Calculated properties

ordered Fe2As0.5P0.5 (space group No. 99), biaxially strained by -1.2% in the (001) plane by DFT (PBEsol) → strain normal to the (001) plane 1.022 %
Al4Co2RhRu (space group No. 25) by DFT (PBEsol) → energy of formation -0.75 eV/atom
ordered MgGe0.5Si0.5N2 (space group No. 7), +1.5% uniaxial deformation along [100] by DFT-LDA → volume 11.1 Å³/atom
ordered SrHf0.5Ti0.5O3 (space group No. 25), biaxially strained by -3% in the (001) plane by r2SCAN meta-GGA → energy relative to the unstrained cell 27.06 meV/atom, mean in-plane stress, positive in tension -10.15 GPa
Ni3Co3FeMn (space group No. 115) by MEAM (force field) → volume 11.3 Å³/atom
CdZn3S4 (space group Amm2) by PBE+D4 → energy of formation -0.83 eV/atom
PbHgSSe (space group No. 160) by DFT (PBE) → volume 25.9 Å³/atom
monoclinic HfO2 (space group No. 14), biaxially strained by +2.4% in the (001) plane by DFT (PBEsol) → calculated band gap 3.91 eV; vs observed: unstrained HfO2 (monoclinic, P21/c): band gap = 5.8 eV